First-principles data

compound  space group  system  theory  cell volume per atom [A^3/atom]
K2Ca2I5Br  Amm2  -  PET-OMat-S+D3(BJ) (machine-learned potential)  37.7
CaZnGeSe₄  I4̄  -  r²SCAN  27.9
ordered Mg₀.₆Zn₀.₄Se  I4̄m2  -  GGA-PBEsol  24.6
ordered Mg₀.₈Zn₀.₂S₀.₄Se₀.₆  Imm2  (001) biaxial strain, ε = -0.75%  r2SCAN+D4  23.7